Simulation summary

* CaSr3S4 (space group Pm-3m, No. 221): PET-OMAD-S (machine-learned potential) bulk modulus 53 GPa
* GaBAs2 (space group I-42d): PBEsol bulk modulus 99 GPa